First-principles data

| Formula | System | Method | Remark | Ground-state partial charge on C from Bader analysis [e] | Bader charge on core-ionised C, counting the hole's positive charge [e] | Increase in the adsorbate's Bader electron population with the core hole (an overestimate of the charge transfer) |
|---|---|---|---|---|---|---|
| α-cristobalite SiO2(101) with 4.9 single silanols per nm² | C atom (in C5H14InO; bonded to 3 H and In; one of 2 alike) of reacted InMe2(OiPr) (turned into C5H14InO (with H from the slab, on O)), coverage 0.61 per nm² | r²SCAN on r²SCAN+rVV10 geometries | other products may be lower | -0.40 | -1.21 | 0.09 |